{"compound": "tetragonal BaTiO3", "space_group": "P4mm", "system": "Gd on Ba's site", "method": "DD-RSH-CAM", "remark": "the perfect host is probably unstable at 0 K; a further charge may be stable; this method missed its lab check", "highest stable charge state [e]": 1, "minimum stable charge q_min [e]": 0.00}